First-principles data

SOGGA run on La2Au3AgAl4 in P-4m2, neutral antisite Au on the Al sublattice (Au_Al) (site 2 of 3), calculated in a cell of 30 atoms finished: DOS within ~0.4 eV of E_F = 0.587 states/eV per atom
DFT-PBEsol run on Ba4TiRu3O12 in R-3m, substitutional La on the Ba site (La_Ba) (site 2 of 2), 1/8 substitution finished: DOS within ~0.4 eV of E_F = 0.445 states/eV per atom, spin polarization near the Fermi level = -18.59 %, net spin magnetic moment per cell = 5.084 μB, maximum spin magnetic moment on a single atom = 0.719 μB
HISS run on NbWS3Te in Pmm2, substitutional Fe on the W site (Fe_W) (6-fold site), x_Fe = 12.5% finished: DOS within ~0.4 eV of E_F = 0.199 states/eV per atom
DFT-r2SCAN run on Hf3Ti2W3C4 in P3m1, neutral antisite Ti on the W sublattice (Ti_W) (site 1 of 3), calculated in a cell of 48 atoms finished: DOS within ~0.4 eV of E_F = 0.675 states/eV per atom
DFT-HSE06 run on Pd2CuAs in Fm-3m, neutral Pd-on-As antisite, 32-atom cell finished: DOS within ~0.4 eV of E_F = 0.365 states/eV per atom
DFT-PBEsol run on FePt3Ni8 in P2/m, neutral antisite Fe on the Pt sublattice (Fe_Pt) (next to 2 Fe and 10 Ni), calculated in a cell of 24 atoms finished: DOS within ~0.4 eV of E_F = 1.256 states/eV per atom, spin polarization near the Fermi level = -48.73 %, net spin magnetic moment per cell = 20.85 μB, maximum spin magnetic moment on a single atom = 2.892 μB
N12-SX run on TiW2NbSe8 in P-6m2 finished: DOS within ~0.4 eV of E_F = 0.221 states/eV per atom
r2SCAN+SOC run on In4BiTe3 in I4/mmm, neutral Te vacancy (V_Te) (site 2 of 2), calculated in a cell of 32 atoms finished: DOS within ~0.4 eV of E_F = 0.365 states/eV per atom
DFT-r2SCAN run on NbW2Mo in F-43m, Ti substituting for W (next to 4 Mo and 4 W), 1 in 16 finished: DOS within ~0.4 eV of E_F = 0.508 states/eV per atom
DFT-r2SCAN run on Sc4Ge2Sb in I-42d finished: DOS within ~0.4 eV of E_F = 0.736 states/eV per atom
DFT-r2SCAN run on ScAg2Sb in P4/mmm finished: DOS within ~0.4 eV of E_F = 0.279 states/eV per atom
BLYP run on Mg2Cu in Fddd, neutral Mg vacancy (V_Mg) (site 1 of 2), calculated in a cell of 36 atoms finished: DOS within ~0.4 eV of E_F = 0.327 states/eV per atom